{"formula": "Ce2Rb2S5", "sg": "#64", "xc": "r²SCAN+rVV10", "formation energy [eV/atom]": -1.89}
{"formula": "Rh8Zn5B4", "sg": "Cmmm", "case": "(310) surface", "xc": "r²SCAN", "surface energy [J/m2]": 1.89}
{"formula": "orthorhombic TiGd2O5", "xc": "r²SCAN+U", "free path beyond which half of the heat is carried at 300 K by the Boltzmann equation in r2SCAN+U [nm]": 74.2, "share of the heat-carrying phonons' scattering that is by four-phonon collisions at 300 K by the Boltzmann equation in r2SCAN+U [%]": 3.3}
{"formula": "inverse spinel zinc orthostannate", "sg": "#74", "xc": "HSE", "computed band gap [eV]": 2.81}